1. Rb₃K₂TlBr₆ in C2/m, monoclinic: r²SCAN+rVV10 electron density-of-states effective mass 1.4 m₀, conduction-band effective DOS at 300 K 4.3e+19 cm⁻³, spacing of the two lowest CBs 0.42 eV, effective mass of holes 5.5 m₀, valence band DOS mass 9.1 m₀, Nv at 300 K 6.9e+20 cm⁻³
2. Mg₅Sn₄Bi in P4/mmm, tetragonal: r²SCAN 400–700 nm absorption cross section per volume of a sphere in water in the small-particle limit 11 μm²/μm³, 700–1350 nm absorption cross section per volume of a sphere in water in the small-particle limit 2.9 μm²/μm³
3. C₁₁H₁₇CdCl₂N₃ in P1̄, triclinic: r²SCAN+rVV10 electron density-of-states effective mass 8.9 m₀, conduction-band effective DOS at 300 K 6.7e+20 cm⁻³, spacing of the two lowest CBs 0.21 eV, effective mass of holes 13 m₀, valence band DOS mass 7.5 m₀, Nv at 300 K 5.1e+20 cm⁻³
4. K₂PuBr₂Cl₄ in C2/m, monoclinic: HSE calculated lowest direct bandgap 2.61 eV
5. C₁₀H₈Br₂Cl₂CuN₂ in P2₁/c, monoclinic: HSE calculated band-gap energy 3.27 eV
6. Ca7MnN6 in Pbcn: r²SCAN average atomic basin volume of calcium from Bader analysis 13.3 Å³, average atomic basin volume of manganese from Bader analysis 8.9 Å³, average atomic basin volume of nitrogen from Bader analysis 19.1 Å³
7. ScRu₂IrC in P4/mmm, tetragonal: r²SCAN real part of the relative permittivity at 633 nm 21, imaginary part of the dielectric function at 633 nm 18
8. Zr₂VAu in P4/mmm, tetragonal: r²SCAN average atomic basin volume of zirconium from Bader analysis 16.8 Å³, average atomic basin volume of vanadium from Bader analysis 18.1 Å³, average atomic basin volume of gold from Bader analysis 25.8 Å³
9. KHC₄O₄F₂ in Pbcm, orthorhombic: r²SCAN+rVV10 per-atom electron population of the occupied K(3p) states 6.0, occupied K 3p band centre relative to the VBM -10.55 eV, per-atom electron population of the occupied H(1s) states 0.4, occupied H 1s band centre relative to the VBM -8.27 eV, per-atom electron population of the occupied C(2p) states 2.1, occupied C 2p band centre relative to the VBM -5.71 eV
10. C₁₂H₈Ca₂O₆ in P2₁/c, monoclinic: r²SCAN+rVV10 E_above_hull 125 meV per atom, atomization energy per atom 5.59 eV atom⁻¹, ρ 1.97 g/cc
11. BaLaCuTe₃ in Cmcm, orthorhombic: r²SCAN+rVV10 occupied Cu 3d band centre relative to the VBM -1.85 eV, per-atom electron population of the occupied Te(5s) states 1.8, occupied Te 5s band centre relative to the VBM -10.52 eV, per-atom electron population of the occupied Te(5p) states 4.9, occupied Te 5p band centre relative to the VBM -2.16 eV
12. NiCu₂Al₆ in Immm, orthorhombic: r²SCAN unscreened plasma energy of the conduction electrons 7.83 eV, minimum unscreened plasma energy over polarizations 7.63 eV, first (lowest) plasmon energy 2.15 eV, transparency window width above the plasmon energy 0.00 eV, localised surface plasmon Q factor (−ε1/ε2) for 633 nm light 1.9, fraction of incident sunlight absorbed by an opaque specimen 26 %